First-principles data

r²SCAN+D3(BJ) predicts that trigonal BaSrPt (P3m1) (remark: doubtful) has a mean carrier speed at the Fermi energy of 4.080 10⁵ m/s.

WC gives tetragonal MnNi2Zn (I4/mmm) a net magnetization of 1.01 μ_B/atom.

DFT-PBEsol gives a (010)-oriented surface of monoclinic Cu2InSeS2 (Cc) (slab thickness = 17.4 Å) a D(E) averaged from about 0.2 eV below to about 0.2 eV above EF of 0.539 states/eV per atom.

DFT-r2SCAN gives a (010)-oriented surface of orthorhombic Sr3PdP4 (Immm) (slab thickness = 13.6 Å) an electron work function of 3.29 eV.

DFT-r2SCAN predicts that a silicon atom occupying a magnesium lattice site (site 2 of 2) in β-magnesium molybdate (C2/m) (site fraction 1/4) has a cell length a of 9.901 Å, a unit-cell edge length b of 9.167 Å, a c lattice constant of 6.999 Å, a mean dopant–neighbour distance over the 6 closest atoms of 1.809 Å and a per-atom volume change ΔV/V0 of -6.650 %.

r²SCAN+SOC predicts that a neutral Ta vacancy in TaIrRhZn (I-4m2) (32-atom cell) has a D(E) averaged from about 0.4 eV below to about 0.4 eV above EF of 0.380 states/eV per atom.

DFT-r2SCAN predicts that tetragonal ZnAl2GeN4 (I-42m) has a cell length a of 4.462 Å and a c lattice constant of 8.725 Å.

DFT-PBEsol predicts that trigonal Sc9In3O2 (P-3m1) has a D(E) averaged from about 0.4 eV below to about 0.4 eV above EF of 0.880 states/eV per atom.

PBEsol+DMFT gives Cu substituting for Ni (site 1 of 5) in Fe3CoNi12 (P4/mmm) (8.33% Cu) a maximum long-time d-shell magnetic moment in the paramagnetic phase of 2.571 μB and a largest instantaneous d-shell magnetic moment of 2.762 μB.

DFT-r2SCAN predicts that a germanium atom occupying a gallium lattice site in tetragonal LiAgGa2S4 (I-42m) (site fraction 1/8) (remark: doubtful) has a net μ_spin per cell of 0.113 μB and a maximum spin magnetic moment on a single atom of 0.023 μB.

DFT-HSE06 predicts that a neutral vacancy on the selenium sublattice in a sheet of Ga2TeSe (supercell size: 32 atoms) has a separation of the outermost nuclei along the surface normal of 5.286 Å, an average outward displacement of the defect's nearest neighbors of -0.259 Å and a largest atomic shift in the host crystal of 0.653 Å.

DFT-HSE06 gives a tungsten atom occupying a scandium lattice site in cubic Sc6Si2C (Fm-3m) (site fraction 1/24) a D(E) averaged from about 0.4 eV below to about 0.4 eV above EF of 0.679 states/eV per atom.

DFT-r2SCAN gives cubic Cs2GeBr6 (Fm-3m) a theoretical widest DOS gap near the Fermi level EF of 2.904 eV and a theoretical energy of the lowest unoccupied state relative to the highest occupied state of 1.229 eV.

DFT-PBEsol gives the (110) surface of Heusler ScCu2Ga (Fm-3m) (8.6 Å film) an E_surf of 1.58 J m⁻².

r²SCAN+D3(BJ) predicts that Ta2WS5Se (Cm) has a cell length a of 5.715 Å, a unit-cell edge length b of 9.874 Å, a c lattice constant of 6.433 Å, a crystallographic density Dx of 7.516 g/cm³, a mean nearest-neighbour distance of 2.438 Å and a lattice parameter β (conventional cell) of 107.1 °.

DFT-PBEsol gives a (11-20)-oriented surface of trigonal BeZnTe2 (P3m1) (slab thickness = 8.2 Å) an E_surf of 0.32 J m⁻².

HISS gives a (0001)-oriented surface of rhombohedral MgCoO3 (R-3) (slab thickness = 9.0 Å) a net magnetization of 0.20 μ_B/atom.

DFT-PBEsol predicts that the (110) surface of BaCaZnAs2 (Cmc21) (12.5 Å film) has an electron affinity of 2.01 eV.

DFT-HSE06 gives a tin atom occupying an aluminum lattice site (8-fold site) in orthorhombic Pd5Al3 (Pbam) (site fraction 1/12) a D(E) averaged from about 0.4 eV below to about 0.4 eV above EF of 0.287 states/eV per atom.

DFT-r2SCAN predicts that a (100)-oriented surface of monoclinic Mn2Pd6Ag (C2/m) (slab thickness = 12.3 Å) (remark: not the ground state) has a net magnetization of 1.09 μ_B/atom.

DFT-PBEsol predicts that monoclinic nickel pyrovanadate (C2/m) (remark: doubtful) has a hole effective mass mh* harmonically averaged over directions of 0.966 m₀.

DD-r²SCANH predicts that antifluorite magnesium silicide has a theoretical widest DOS gap near the Fermi level EF of 0.700 eV and a theoretical energy of the lowest unoccupied state relative to the highest occupied state of 0.700 eV. As measured, it has a band gap of 0.77 eV (antifluorite, 0 K, indirect).

PET-OMat-S (machine-learned potential) predicts that SrSiV2O8 (P-3) has a bulk modulus K of 85 GPa.

LAK gives Al substituting for Si in Li2SiO3 (Cmc21) (1 in 6) a net μ_spin per cell of 1 μB and a maximum spin magnetic moment on a single atom of 0.373 μB.

DFT (LDA) predicts that the (110) surface of TiSnS4 (Imma) (5.0 Å film) has an electron affinity of 5.42 eV.

DFT-HSE06 gives a cobalt atom occupying a platinum lattice site in half-Heusler LuPtSb (site fraction 1/8) a theoretical widest DOS gap near the Fermi level EF of 0.577 eV and a theoretical energy of the lowest unoccupied state relative to the highest occupied state of 0.000 eV.

vdW-DF2 gives orthorhombic Zr8Sn2C4SbAs (Imm2) a D(E) averaged from about 0.4 eV below to about 0.4 eV above EF of 0.427 states/eV per atom.

HSE06+D3 gives an atomically thin sheet of monoclinic AsSe2 (C2/m) (2L) a theoretical bandgap of 1.35 eV.

TM predicts that a sheet of Cu2MoBr6 (R-3) (2 layers) has a D(E) averaged from about 0.2 eV below to about 0.2 eV above EF of 0.586 states/eV per atom, a degree of spin polarisation around EF of 97.44 % and a maximum spin magnetic moment on a single atom of 1.962 μB.

WC gives an atomically thin sheet of WMoS3Se (remark: doubtful) a valence band maximum below the vacuum level of 5.93 eV.

OFR2 predicts that monoclinic Zr2I4BrCl (Pm) (remark: doubtful: it includes the strain energy of another functional's geometry) has an alloy formation enthalpy from the Amm2 parent compounds ZrI2Cl and ZrI2Br of 0.093 meV atom⁻¹.

DFT-HSE06 gives a (110)-oriented surface of tetragonal Hf2CN (P4/nmm) (slab thickness = 4.6 Å) an electron work function of 2.36 eV.